An O atom (neighbours Ga at 1.80 Å (which has 4 O), Ga at 1.97 Å (5 O), Zn at 2.03 Å (4 O), Zn at 2.49 Å (5 O); 2.17 Å from the defect) at an O vacancy (charge +2; the missing O was bonded to 2 Ga and 2 Zn; nearest metals Ga at 2.1 Å, Zn at 2.2 Å, Zn at 2.5 Å, Ga at 2.6 Å and Ga at 3.4 Å) in amorphous phase of In-Ga-Zn-O with 1:2:1 cation stoichiometry was studied in HSE06 ΔSCF on r²SCAN geometries (remark: not checked against measurements; a learned potential made the glass; without the cell's charged background, about 0.2 eV higher per unit of positive charge), where its O 1s core-level shift (CLS) from the mean O binding energy in the pristine film equals 0.45 eV.

The C<sub>O</sub>-Sr<sub>Zr</sub> associate in m-zirconium dioxide (charge -1, spin 1/2, on the O site with 3 Zr at a mean 2.09 Å, about C1 symmetry, nucleus: O with 3 Zr at 2.07 to 2.10 Å, 2.76 Å from the atom with the most spin) was studied in HSE06, where its Fermi contact hyperfine coupling a<sub>iso</sub> of ¹⁷O equals -14.4 MHz, its axial component of the ¹⁷O hyperfine tensor, (A∥ − A<sub>iso</sub>)/2 equals -4.50 MHz, its local spin population from Voronoi analysis equals 0.030 electrons, its integrated s spin density inside the atomic PAW sphere equals 0.002 electrons and its p contribution to the site's PAW-sphere spin magnetisation equals 0.021 electrons.

the gas-phase dissociative ionization e⁻ + Sn(OEt)4 → Sn(OEt)3 + OEt⁺ (rearranged) + 2 e⁻ was studied in B2GP-PLYP-D3(BJ)//ωB97X-D3(BJ) (remark: not checked against measurements), where its thermochemical threshold at 0 K equals 9.52 eV.

The reaction O-H* + Ta(NtBu)(NEt2)3 → O-Ta(NtBu)(NEt2)2* + HNEt2 (first ligand exchange) on amorphous Ta<sub>2</sub>O<sub>5</sub> with 4.7 OH/nm² (periodic surface cell, 1.27 nm²) was studied in r²SCAN+rVV10 (remark: not checked against measurements; one patch of a glass that a learned potential made), where its precursor-state adsorption energy before reaction (negative = bound) equals -1.67 eV, its reaction energy with both reactants and products at infinite separation equals -1.87 eV, its E<sub>rxn</sub> at the most stable site found (separated products vs. separated reactants) equals -2.10 eV, its reaction energy from separated reactants to adsorbed products, before desorption equals -2.69 eV and its energy of desorption of the gaseous product equals 0.82 eV.

Within ωB97M-V/SMD//B3LYP-D4, the first transition state (TS1) along the pathway by which H3PO4 breaks the Al–As bond of AlCl2(H2O)-AsH2 (a cluster representing AlAs) in water (3 further explicit waters, etchant at 1 mol/L, a path on which the metal first binds the new group; at this point: H transfer) is found to have an Al-As Wiberg bond order (bond to the leaving group) of 0.65, an IAO charge on the central Al atom of 1.03 e and a charge of the departing As atom in the intrinsic atomic orbital basis of -0.10 e.

Within HSE06, Ge<sub>La</sub> in hexagonal lanthana (#164) (charge 0, spin 1/2, about C3v symmetry, nucleus: La with 7 O at 2.39 to 2.74 Å, 5.78 Å from the atom with the most spin, mean of 3 alike) (remark: this charge is never the stable one; the isotropic part lacks core polarization) is found to have a smallest-magnitude principal value of the ¹³⁹La hyperfine tensor of 6.55 MHz, a principal ¹³⁹La hyperfine coupling of second-largest magnitude of 6.62 MHz and a largest-magnitude principal value of the ¹³⁹La hyperfine tensor of 7.90 MHz.

Within HSE06 on r²SCAN geometries, a Ga atom (neighbours O at 1.86, 1.93, 1.95 and 2.04 Å; H at 1.64 Å; nearest metal Ga at 3.09 Å; 1.64 Å from the defect) at an O vacancy holding one H (charge -1; as H on metal; the missing O was bonded to 3 Ga; nearest metals Ga at 2.0 Å, Ga at 2.0 Å, Ga at 2.6 Å, Ga at 2.7 Å and Ga at 3.0 Å) in amorphous form of Ga<sub>2</sub>O<sub>3</sub> (remark: such values missed their lab check; a learned potential made the glass; metals trap two of the electrons) is found to have a ⁷¹Ga QCC (C_Q) of -20.0 MHz and a quadrupolar asymmetry parameter η<sub>Q</sub> of 0.68.

Sn on In's site next to a vacancy of O in bixbyite In2O3 (Ia-3) (on the In site with 6 O neighbours at a mean 2.19 Å, net spin 1 μB at charge +2 and 0 μB at charge +1) was studied in DD-r²SCAN (remark: one charge is never the lowest (negative U); the pair isn't bound at some charges; from an extrapolated curve; such values missed their lab check), where its relaxation energy in charge state +1, from the equilibrium geometry of charge state +2 equals 0.68 eV and its mean number of phonons emitted (Huang–Rhys factor) on relaxing in charge state +1 from the charge +2 geometry equals 24.

Within ωB97M-V/C-PCM//B3LYP-D4, the aqueous cleavage of the Si-Si bond of Si(OH)3-Si(GeH3)3 (a cluster model of SiGe) by OH⁻ (3 further explicit waters, etchant at 1 mol/L, associative path) (remark: this method missed its lab check; the change with temperature is unreliable) is found to have a log10 of the reaction rate per bond in 1/s from the Eyring equation at 80 °C with 1 M etchant of 5.1.

Within LAK on r²SCAN geometries, an O atom (of a hydroxyl; neighbours Zn at 1.98 Å (which has 3 O), Zn at 2.01 Å (5 O), Zn at 2.08 Å (4 O); H at 0.996 Å; 1.0 Å from the defect) at interstitial H (charge -1; as a hydroxyl; nearest metals Zn at 2.4 Å, Zn at 2.4 Å, Zn at 2.4 Å, Zn at 2.6 Å and Zn at 2.7 Å) in indium zinc oxide (amorphous, 1 In per 5 Zn) (remark: such values missed their lab check; a learned potential made the glass; metals trap two of the electrons, and in HSE06 such forms are almost never as stable as charge +1; includes a lasting rearrangement of the glass) is found to have a NQCC C_Q for ¹⁷O of -4.47 MHz and a quadrupolar asymmetry parameter η<sub>Q</sub> of 0.56.

the oxidative addition of HF to Rh(acac)(CO) to form RhH(acac)F(CO) in the gas phase (acac: acetylacetonate) was studied in ωB97X-D3(BJ) (remark: a species has a lower, rearranged form), where its Δ<sub>r</sub>S(298 K, 1 bar) equals -140.5 J/(mol K) and its change in zero-point energy on reaction equals 4.4 kJ/mol.

Within binary-encounter-Bethe (BEB) theory on Hartree-Fock orbitals with an ωB97M-V threshold, gaseous SiBr4 (name: silicon tetrabromide) (remark: this method missed its lab check) is found to have a maximum total electron-impact ionization cross section of 17.8 Å².